Computed values

| formula | space group | case | method | result |
|---|---|---|---|---|
| MgCdZn4Se6 | #156 | -2.25% axial strain along [1-100] at fixed cross-section | HSE06 | average nearest-neighbour interatomic distance 2.471 Å; minimum distance from Mg to its nearest neighbors 2.514 Å; d_max from Mg to its first coordination shell 2.562 Å |
| PAt3 | #148 | +0.75% (0001) biaxial strain | rev-vdW-DF2 | harmonic mean of the directional hole effective masses 0.703 m₀ |